iPrOH adsorbed on fluorinated monoclinic HfO2(-111), with 18.3 F per nm², associative (non-dissociative) adsorption at 0.76 nm⁻² by r²SCAN+rVV10 (remark: the surface is metastable, as it has a lower form; a bond of the surface opens) => shortest bond length between an O atom of the adsorbate and an Hf atom of the surface 2.21 Å, shortest donor-H-to-acceptor distance in O-H···F hydrogen bonds from the adsorbate 1.62 Å, largest change in d(C–O) from the free to the adsorbed molecule 0.053 Å, largest change in d(O–H) from the free to the adsorbed molecule 0.020 Å, largest change in d(C–H) from the free to the adsorbed molecule -0.013 Å